Computed values

At the r²SCAN level, the CsCl-type IrAl(110)–rock-salt TaN(111)–CsCl-type IrAl(110) trilayer with 7 atomic planes of N-terminated TaN (films in order from the bottom, supercell of 8/12/8 surface cells, strained ≤ 3.2% to match, close-packed rows of each film at 7° then 7° to those of the film below) (remark: an idealized interface; a layer is distorted or partly rebuilt) shows an interplanar spacing across the interface between TaN and the upper IrAl of 2.93 angstrom, a closest N-Al approach between the TaN and the upper IrAl of 2.80 angstrom and a closest N-Ir approach between the TaN and the upper IrAl of 3.37 angstrom.